{"formula": "rearranged amorphous Si3N4 with NH2 and NH groups", "case": "one impact of a neutral 25 eV O atom, incident along the normal, on a line that passes 1.12 Å from N 4.2 Å below the top and 0.41 Å from Si 5.2 Å below the top, slab at 0 K, depths below the host's highest atom, negative above it", "xc": "r2SCAN molecular dynamics", "remark": "one trajectory, not a mean; a learned potential made the glass", "gain in potential energy (at 0.5 fs) [eV]": -0.08, "gain in potential energy (at 4.1 fs) [eV]": -0.13, "gain in potential energy (at 7.8 fs) [eV]": -0.19, "gain in potential energy (at 11.4 fs) [eV]": -0.22, "gain in potential energy (at 15 fs) [eV]": -0.26, "gain in potential energy (at 18.6 fs) [eV]": -0.42}
{"formula": "α-quartz SiO2(0001) with 9.7 geminal silanols per nm², after adding 2.8 HCl per nm²", "case": "one impact of a neutral 25 eV Ar atom, incident along the normal, aimed at a point 0.1 Å from the highest Si atom, on a line that passes 1.83 Å from H 1.2 Å above the top and 1.46 Å from H 0.7 Å above the top, slab at 0 K, depths below the host's highest atom, negative above it", "xc": "r2SCAN molecular dynamics", "remark": "the total energy wasn't well conserved; one trajectory, not a mean", "gain in potential energy (at 1.2 fs) [eV]": -0.01, "gain in potential energy (at 7.1 fs) [eV]": 0.05, "gain in potential energy (at 13 fs) [eV]": 0.31, "gain in potential energy (at 19 fs) [eV]": 0.86, "gain in potential energy (at 25 fs) [eV]": 1.48, "gain in potential energy (at 31.1 fs) [eV]": 2.68}
{"formula": "initially clean Mo(110) with 3.6 S atoms added per nm²", "case": "recoil ejection of Mo from the surface, kick along the outward normal to the Mo atom, which has 10 Mo-Mo and 1 Mo-S bonds to the surface and lies 1.68 Å below the highest atom, 0.84 nm² cell at 0 K, one trajectory after a recoil of 8.081 eV", "xc": "r2SCAN molecular dynamics", "gain in potential energy (at 14.41 fs) [eV]": 1.09, "gain in potential energy (at 26.91 fs) [eV]": 2.28, "gain in potential energy (at 43.68 fs) [eV]": 3.35, "gain in potential energy (at 62.7 fs) [eV]": 4.31, "gain in potential energy (at 80.9 fs) [eV]": 5.18, "gain in potential energy (at 106.01 fs) [eV]": 6.21}
{"formula": "initially bare Cu(111), then modified (added H: 9.1 per nm²)", "case": "recoil ejection of Cu from the surface, kick along the outward normal to the Cu atom, which has 9 Cu-Cu and 2 Cu-H bonds to the surface and lies 0.93 Å below the highest atom, 0.66 nm² cell at 0 K, one trajectory after a recoil of 5.27 eV", "xc": "r2SCAN molecular dynamics", "gain in potential energy (at 13.99 fs) [eV]": 0.28, "gain in potential energy (at 27.19 fs) [eV]": 0.74, "gain in potential energy (at 40.39 fs) [eV]": 1.41, "gain in potential energy (at 55.79 fs) [eV]": 2.30, "gain in potential energy (at 73.39 fs) [eV]": 3.24, "gain in potential energy (at 97.59 fs) [eV]": 4.21}
{"formula": "Cl-terminated Si0.5Ge0.5(100)-(2×1) (one Cl per dimer atom)", "case": "one impact of a neutral 15 eV Ar atom, incident along the normal, aimed at a point 0.1 Å from the highest Si atom, on a line that passes 0.64 Å from Cl 1.9 Å above the top and 0.10 Å from Si at the top, slab at 0 K, depths below the host's highest atom, negative above it", "xc": "r2SCAN molecular dynamics", "remark": "one trajectory, not a mean", "gain in potential energy (at 60 fs) [eV]": 3.73, "gain in potential energy (at 98.3 fs) [eV]": 8.88, "gain in potential energy (at 182.3 fs) [eV]": 10.41, "gain in potential energy (at 266.3 fs) [eV]": 8.28, "gain in potential energy (at 350.3 fs) [eV]": 6.82, "gain in potential energy (at 434.3 fs) [eV]": 7.55}
{"formula": "initially clean W(110) with 7.1 Cl atoms added per nm²", "case": "recoil ejection of W from the surface, kick along the outward normal to the W atom, which has 10 W-W and 2 W-Cl bonds to the surface and lies 1.93 Å below the highest atom, 0.85 nm² cell at 0 K, one trajectory after a recoil of 13.18 eV", "xc": "r2SCAN molecular dynamics", "gain in potential energy (at 157.51 fs) [eV]": 10.20, "gain in potential energy (at 202.17 fs) [eV]": 9.92, "gain in potential energy (at 260.22 fs) [eV]": 10.71, "gain in potential energy (at 367.31 fs) [eV]": 10.20}
{"formula": "a-HfO2, initially bare, with O swapped for 2 F at 2.5 nm⁻²", "case": "recoil ejection of HfF from the surface, kick along the outward normal to the group HfF as a whole, which has 2 Hf-O and 2 Hf-F bonds to the surface and whose Hf lies 1.83 Å below the highest atom, 1.19 nm² cell at 0 K, one trajectory after a recoil of 17.18 eV", "xc": "r2SCAN molecular dynamics", "remark": "a learned potential made the glass", "gain in potential energy (at 144.86 fs) [eV]": 10.05, "gain in potential energy (at 177.14 fs) [eV]": 11.12}
{"formula": "rearranged amorphous Al2O3 with OH, then modified by replacing OH with F (3.6 per nm²)", "case": "recoil ejection of AlF from the surface, kick along the outward normal to the group AlF as a whole with ligands that it shared with its neighbours, which has 4 Al-O and 1 F-Al bonds to the surface and whose Al lies 2.39 Å below the highest atom, 1.11 nm² cell at 0 K, one trajectory after a recoil of 28.56 eV", "xc": "r2SCAN molecular dynamics", "remark": "a learned potential made the glass", "gain in potential energy (at 4.98 fs) [eV]": 2.05, "gain in potential energy (at 10.23 fs) [eV]": 4.95, "gain in potential energy (at 14.8 fs) [eV]": 6.68, "gain in potential energy (at 20.57 fs) [eV]": 8.34, "gain in potential energy (at 27.42 fs) [eV]": 10.40, "gain in potential energy (at 34.05 fs) [eV]": 12.81}